DFT results

| crystal | case | functional | remark | result |
|---|---|---|---|---|
| Ge-Si cleavage by aqueous HF/CH3COOH in a GeH2(SiH3)-SiH3 cluster representing SiGe | 3 extra explicit H2O, [preassociated etchant] = 1 M, direct route, no adduct | LC-ωPBE-D3(BJ)/SMD//B3LYP-D4 | this method missed its lab check; the change with temperature is unreliable; ωB97M-V's barriers for Ge and SiGe are far above those from measured etch rates | log10 of the Eyring rate per bond in s⁻¹ (80 °C, 1 mol/L of preassociated etchant) -14.1 |
| aqueous Si–N hydrolysis of the Si(NH2)2(OH)-NH2 cluster model of SiN_x with water as the attacking species | in neat water with 3 additional explicit waters, associative route | r²SCAN-D4/SMD//B3LYP-D4 | this method missed its lab check; the change with temperature is unreliable; ωB97M-V's Si-N barriers are far below those from measured etch rates | log10 of the Eyring rate per bond in s⁻¹ (80 °C, in pure water) 5.7; log10 of the Eyring rate per bond in s⁻¹ (160 °C, in pure water) 5.4 |
| aqueous cleavage of the Ge-Ge bond of Ge(GeH3)(OH)2-GeH3 (a cluster model of germanium) by water (helped by F⁻) | with 3 extra water molecules treated explicitly, 1 mol L⁻¹ etchant, direct pathway involving no adduct | PBE0-D3(BJ)/SMD//B3LYP-D4 | this method missed its lab check; the change with temperature is unreliable; ωB97M-V's barriers for Ge and SiGe are far above those from measured etch rates | log10 of the Eyring rate per bond in s⁻¹ (80 °C, 1 mol/L of etchant) -5.4 |
| the aqueous cleavage of the Si-N bond of Si(OSi(OH)3)(OH)2-NHSiH3 (a cluster model of nitride with silica on it) by water | 3 further explicit waters, in pure water, associative path | ωB97M-V/C-PCM//B3LYP-D4 | this method missed its lab check; the change with temperature is unreliable; ωB97M-V's Si-N barriers are far below those from measured etch rates | log10 of the Eyring rate per bond in s⁻¹ (80 °C, in pure water) -0.6; log10 of the Eyring rate per bond in s⁻¹ (160 °C, in pure water) -0.1 |
| Ti–N bond breaking by HF(aq) aided by H3O⁺(aq) at an oxidized titanium nitride surface (cluster model: Ti(OH)3-NHTi(OH)3) | 1 M pre-complexed etchant, +3 explicit H2O, new metal-ligand bond forms first | LC-ωPBE-D3(BJ)/SMD//B3LYP-D4 | this method missed its lab check; the change with temperature is unreliable; the metal has fewer neighbors than in many solids, so may react far more easily than its film; the metal may hold too few waters; ωB97M-V's barriers on metals are below measured ones; forms with a further bridge, which can be much lower, were left out | log10 of the Eyring rate per bond in s⁻¹ (80 °C, 1 mol/L of preassociated etchant) 8.9 |
| aqueous cleavage of the Si-C bond of Si(OH)3-C2H5 (a cluster model of a low-k film, as made or after a plasma) by OH⁻ | plus 3 explicit H2O, etchant conc. 1 M, proceeding associatively | DLPNO-CCSD(T)/CBS//B3LYP-D4 plus ωB97M-V/SMD solvation | this method missed its lab check; the change with temperature is unreliable | log10 of the Eyring rate per bond in s⁻¹ (80 °C, 1 mol/L of etchant) -9.2 |
| HF2⁻-mediated Ge–Si bond scission in the SiGe model cluster GeH(SiH3)2-SiH3 in water | with 3 extra water molecules treated explicitly, 1 mol L⁻¹ etchant, direct pathway involving no adduct | r²SCAN-D4/SMD//B3LYP-D4 | this method missed its lab check; the change with temperature is unreliable; ωB97M-V's barriers for Ge and SiGe are far above those from measured etch rates | log10 of the Eyring rate per bond in s⁻¹ (80 °C, 1 mol/L of etchant) -12.9 |
| Ge–Si bond cleavage in Ge(SiH3)2F-SiH3 (a cluster model of SiGe) by F⁻ in aqueous solution | with 3 extra water molecules treated explicitly, 1 mol L⁻¹ etchant, direct pathway involving no adduct | LC-ωPBE-D3(BJ)/SMD//B3LYP-D4 | this method missed its lab check; the change with temperature is unreliable; ωB97M-V's barriers for Ge and SiGe are far above those from measured etch rates | log10 of the Eyring rate per bond in s⁻¹ (80 °C, 1 mol/L of etchant) -12.8 |
| scission of the Si-N bond of SiF3-N(SiH3)2 (a Si3N4 model cluster) by H2PO4⁻ in aqueous solution | plus 3 explicit H2O, etchant conc. 1 M, proceeding associatively | ωB97M-V/C-PCM//B3LYP-D4 | this method missed its lab check; the change with temperature is unreliable; another path, with a much lower barrier, may be taken instead; ωB97M-V's Si-N barriers are far below those from measured etch rates | log10 of the Eyring rate per bond in s⁻¹ (80 °C, 1 mol/L of etchant) 5.0; log10 of the Eyring rate per bond in s⁻¹ (160 °C, 1 mol/L of etchant) 4.5 |
| the aqueous cleavage of the Ti-N bond of Ti(OOH)(OH)2-NHTi(OH)3 (a cluster model of titanium nitride in peroxide) by HCl | 3 further explicit waters, etchant at 1 mol/L, its parts already together, a path on which the metal first binds the new group | PBE0-D3(BJ)/SMD//B3LYP-D4 | this method missed its lab check; the change with temperature is unreliable; the metal has fewer neighbors than in many solids, so may react far more easily than its film; the metal may hold too few waters; ωB97M-V's barriers on metals are below measured ones; forms with a further bridge, which can be much lower, were left out | log10 of the Eyring rate per bond in s⁻¹ (80 °C, 1 mol/L of preassociated etchant) 6.6 |
| aqueous cleavage of the Ge-Ge bond of GeH2(GeH3)-GeH3 (a cluster model of germanium) by HF with acetic acid | 3 extra explicit H2O, [preassociated etchant] = 1 M, direct route, no adduct | LC-ωPBE-D3(BJ)/SMD//B3LYP-D4 | this method missed its lab check; the change with temperature is unreliable; ωB97M-V's barriers for Ge and SiGe are far above those from measured etch rates | log10 of the Eyring rate per bond in s⁻¹ (80 °C, 1 mol/L of preassociated etchant) -13.1 |
| the aqueous cleavage of the Zr-O bond of Zr(OH)3-OZr(OH)3 (a cluster model of ZrO2) by H3PO4 | 3 further explicit waters, etchant at 1 mol/L, a path on which the metal first binds the new group | ωB97M-V/C-PCM//B3LYP-D4 | this method missed its lab check; the change with temperature is unreliable; the metal has fewer neighbors than in many solids, so may react far more easily than its film; the metal may hold too few waters; ωB97M-V's barriers on metals are below measured ones; forms with a further bridge, which can be much lower, were left out | log10 of the Eyring rate per bond in s⁻¹ (80 °C, 1 mol/L of etchant) -3.8; log10 of the Eyring rate per bond in s⁻¹ (160 °C, 1 mol/L of etchant) -1.3 |